DFT results

HSE06 gives Fe$_3$GaSb$_2$ (space group P6/mmm) a magnetic moment per atom of 0.0 μ_B/atom. r²SCAN gives LaFeF$_6$ (space group Fm-3m) a magnetic moment per atom of 0.6 μ_B/atom. PBEsol gives MnPtNi$_2$ (space group I-4m2) a magnetic moment per atom of 0.8 μ_B/atom. HISS gives ZrFe4Au (space group F-43m) (-1% biaxial strain in the (001) plane) a magnetic moment per atom of 1.8 μ_B/atom. Experiment gives FePt (L1_0, P4/mmm) a saturation moment per atom of 1.7 μB (approximate value, magnetometry). AM05+SOC predicts that FePt (space group Pmma) has a magnetic moment per atom of 0.0 μ_B/atom. r2SCAN-L gives RuPdNi$_2$ (space group P4/mmm) (on the lattice of MnPdNi2) a magnetic moment per atom of 0.9 μ_B/atom. PBEsol+SOC gives Mn$_3$Si (space group Fm-3m) (remark: doubtful) a magnetic moment per atom of 0.3 μ_B/atom. HSE06 gives MnFeS$_2$ (space group P-4m2) a magnetic moment per atom of 1.8 μ_B/atom. HSE06 gives VW$_2$S$_4$ (space group C2/m) a magnetic moment per atom of 0.4 μ_B/atom. r2SCAN+rVV10 predicts that KCoO$_2$ (space group P4/nmm) (-2% biaxial strain in the (001) plane) (remark: not the ground state) has a magnetic moment per atom of 1.0 μ_B/atom. vdW-DF-C09 gives MoTlOCl$_4$ (space group C2) a magnetic moment per atom of 0.1 μ_B/atom. r2SCANh gives InFeBr$_6$ (space group P-1) a magnetic moment per atom of 0.0 μ_B/atom. Measurements on Co2FeGa (Fm-3m) find a saturation moment per atom of 1.29 μB. r2SCAN+SOC predicts that Co2FeGa (space group P4/mmm) has a magnetic moment per atom of 1.3 μ_B/atom. PBEsol gives CuCrO$_2$ (space group Cmcm) (at 6 GPa) a magnetic moment per atom of 0.0 μ_B/atom. PBEsol+SOC gives TiAg3 (space group P63/mmc) a magnetic moment per atom of 0.3 μ_B/atom. PBEsol+SOC gives NaPrSe$_2$ (space group R-3m) a magnetic moment per atom of 0.5 μ_B/atom.